Calculated properties

With r2SCAN+U, we obtain for zinc cobalt oxide (ZnCo₃O₇) (R3̄, No. 148) an elastic constant C11 of 323 GPa, an elastic constant C12 of 98.3 GPa, an elastic constant C13 of 63.1 GPa, an elastic constant C33 of 122 GPa, an elastic constant C44 of 14.5 GPa and an elastic constant C14 of -1.7 GPa.
Calculations on calcium lead cobalt chloride (Ca₂PbCoCl₈) (P2/m, No. 10) with HSE06 yield a magnitude of the largest Co magnetic moment within atomic spheres of 2.71 μB.
Calculations on BaPd₂Ga₂ intermetallic (C2/c, No. 15) with r2SCAN yield an incompressibility of 67 GPa.
Calculations on rubidium cerium actinium sulfide (Rb₂CeAcS₄) (P2/m, No. 10) with r2SCAN+rVV10 yield a total magnetic moment per atom of 0.12 μ_B/atom.